Calculated properties

Ni<sub>3</sub>PdRu<sub>4</sub>Si<sub>4</sub> [Pm] by r²SCAN → density of states within about 0.4 eV of the Fermi energy 0.672 states/eV per atom
MoPt [Pmma], (100) surface, 9.0 Å film by WC → density of states within about 0.2 eV of the Fermi energy 0.942 states/eV per atom
InTe [Fm-3m], (110) surface, 17.4 Å film by PBEsol (remark: doubtful) → specific surface energy 0.4 J/m2
InAlAg<sub>2</sub>Cl<sub>8</sub> [P-1] by PBE+D3(BJ) (remark: doubtful) → harmonic average of the effective mass of holes over crystal directions 3.836 mₑ
ordered MoS<sub>1.5</sub>Se<sub>0.5</sub> [P3m1], v<sub>Mo</sub><sup>0</sup> (next to 6 S), supercell size: 24 atoms by PBEsol (remark: doubtful: the moment doesn't fit the electron count, so bands are partly filled on this k-mesh) → theoretical occupied-unoccupied gap 0.000 eV
ZrMgLi<sub>2</sub>O<sub>4</sub> (100) surface [I-4m2], 6.3 Å slab by r²SCAN+D3(BJ)-ATM → specific surface energy 1.2 J/m2
NaCl-type sodium bromide, Hg<sub>Na</sub>, 1/16 substitution by PBEsol → lattice parameter along the a axis 5.955 Å, average bond length at the dopant site (6 nearest neighbors) 3.053 Å, relative variation of the volume per atom 1.221 %
ordered InSb<sub>0.75</sub>As<sub>0.25</sub> [P-43m] by PET-MAD-S 1.6 (machine-learned potential) → mean atomic volume 33 A^3/atom